{"compound": "tetragonal Rb₄AlIn₅", "space_group": "I4mm", "method": "DFT-PBEsol", "calculated bandgap energy [eV]": 0.00}
{"compound": "orthorhombic TaNb₅Cd₄", "space_group": "Cmmm", "method": "PBEsol+DMFT", "calculated bandgap energy [eV]": 0.00}